We ran the study of adsorption in HSE06 (starting from r2SCAN+rVV10's structures) on tetragonal Ag2MgSiTe4 (001) (I-42m, no. 121) and found that its HSE06-calculated hydrogen adsorption energy ΔE_H is 1.06 eV.
When the (0001) surface of Ta3GaC2 (P63/mmc) is calculated with the study of adsorption in HSE06 (starting from r2SCAN's structures), the HSE06-calculated hydrogen adsorption energy ΔE_H is -1.51 eV, the HSE06-calculated nitrogen adsorption energy ΔE_N is -2.22 eV and the E_ads(H) − E_ads(N) (HSE06) is 0.706 eV.